DFT results

We ran DFT-r2SCAN on Sc2InGaO6 (R3) (R3 order with 67% unlike pairs) and found that its energy relative to the R-3 order with 67% unlike pairs is -3.478 meV/atom.
We ran rev-vdW-DF2 on Ag2TeCl6 (R-3) (R-3 site ordering, fraction of unlike pairs = 33%) (remark: doubtful: a label or description may not fit the structure that was computed) and found that its energy relative to the R-3 order with 67% unlike pairs is 19.25 meV/atom.
We ran MACE-MPA-0 (machine-learned potential) on BaGa2GeO6 (R3) (R3 site ordering, fraction of unlike pairs = 67%) and found that its energy relative to the R-3 order with 67% unlike pairs is 9.349 meV/atom.
We ran PET-OMat-S (machine-learned potential) on TiSn2Te6 (R-3) (R-3 order with 33% unlike pairs) (remark: doubtful: it includes the strain energy of another functional's geometry) and found that its energy relative to the R-3 order with 67% unlike pairs is 9.002 meV/atom.